DFT results

| Crystal | Space group | System | Functional | Remark | Result |
|---|---|---|---|---|---|
| single Li adatom on free-standing pristine monolayer h-BN under 2% biaxial tensile strain | - | - | RPBE on r²SCAN+rVV10 geometries | the same calculation in r2SCAN+rVV10 missed its lab check | depth of the deepest binding site below the free-atom energy (positive if bound) -0.06 eV; penetration transition-state energy vs. free atom 6.28 eV |
| single bromine solute atom on a substitutional site 5.2 Å below the (110) surface of rhodium | - | - | rev-vdW-DF2 | this method missed its lab check on pure metals | E_f(Br_Rh) vs. HBr(g) − 0.5 H2(g) and solid Rh 3.00 eV |
| iridium | Fm-3m, no. 225 | free-standing [100] nanowire (d = 1.68 nm), temperature 300 K, axial current flow, 60 atoms in the 1D unit cell | RPBE on rescaled r²SCAN geometries | not checked against measurements; the k-mesh may miscount a channel | conductance in the ballistic limit (Fermi energy shifted by -0.2 eV) 25.2 G₀; conductance in the ballistic limit (Fermi energy shifted by -0.1 eV) 31.8 G₀; conductance in the ballistic limit (Fermi energy shifted by +0.1 eV) 28.0 G₀; conductance in the ballistic limit (Fermi energy shifted by +0.2 eV) 31.4 G₀ |
| low-density amorphous InGaZnO4 (4.75 g/cm³) | - | 24 Zn atoms, quenched sample no. 7, free of defects | r2SCAN | not checked against measurements; a learned potential made the glass | average initial-state Zn 1s binding energy shift of the 3 atoms coordinated by 3 O, relative to the average over all Zn atoms 0.57 eV; average initial-state Zn 1s binding energy shift of the 21 atoms coordinated by 4 O, relative to the average over all Zn atoms -0.08 eV |
| hydroxylated α-cristobalite SiO2(101) (single silanols, 4.9 OH/nm²) | - | O atom (in CH4InO; bonded to H and In; accepting an H bond from O) of the adsorbed product of the step O-InMe2* + H2O → O-InMe(OH)* + CH4 (earlier: InMe3 binds at O-H and loses Me as CH4), surface coverage 0.61 nm⁻² | HSE06 ΔSCF on r²SCAN+rVV10 geometries | not checked against measurements; the product may have lower forms | XPS chemical shift of O 1s vs. O bonded to 2 H in H2O(g) -2.56 eV |
| Re3N | P-6m2 | r2SCAN structure | PBEsol | - | average Fermi velocity 6.55 ×10⁵ m/s |
| TS of the protolysis WO2Cl2(g) + HI(g) → WO2ClI(g) + HCl(g) | - | along the singlet reaction coordinate | ωB97X-D3(BJ) | - | modulus of the imaginary frequency ω‡ 640 cm^-1; Hirshfeld partial charge summed over the first reactant's atoms -0.17 e |
| Mo(NH3)Cl2 on Mo/N-terminated β-Mo2N(001) | - | - | RPBE//rev-vdW-DF2 | the same calculation in rev-vdW-DF2 missed its lab check | ΔE_form (ref. Mo(s), HCl(g), NH3(g), H2(g)) -2.56 eV |
| the gas-phase dissociative electron attachment e⁻ + Mo(NtBu)2Cl → Mo(NtBu)2 + Cl⁻ | - | - | PBE0-D3(BJ)//ωB97X-D3(BJ) | not checked against measurements; a ground state's spin is unsure | 0 K thermochemical threshold energy 1.23 eV |
| hydrolysis of the Si–C bond in Si(CH2SiH3)F2-CH2SiH3 (a cluster model of SiC or SiCO) by water in aqueous solution | - | microsolvated by 3 additional waters, in pure water, direct adduct-free channel | r²SCAN-D4/SMD//B3LYP-D4 | this method missed its lab check | Gibbs free energy of activation ΔG‡ at 25 °C for the greatest climb from the reactants or any previously reached minimum 152.3 kJ mol⁻¹; decadic logarithm of the Eyring–Polanyi rate per bond in s⁻¹ at 25 °C in neat water -13.9 |
| CNH* dissociation to NH* and C* over Si-terminated tetragonal MoSi2 (112) | - | - | rev-vdW-DF2 | the barrier may be too low, as DFT didn't follow the whole path | d(C–N) at the transition state for the bond being cleaved 2.18 Å; abs(ν_imag) at the TS, rigid slab 160 cm^-1; net adsorbate charge at the transition state from Bader analysis -2.83 e; ZPE correction to the forward barrier -0.09 eV |
| the gas-phase reaction WCl5(OMe2) → WCl5 + Me2O | - | - | a collision-limit estimate on CCSD(T)//PBE0-D3(BJ) | not checked against measurements; spin-orbit coupling is treated only roughly | upper-limit estimate of log10(k∞ / s⁻¹) at T = 200 °C 9.2; upper-limit estimate of log10(k∞ / s⁻¹) at T = 300 °C 10.7; upper-limit estimate of log10(k∞ / s⁻¹) at T = 400 °C 11.7 |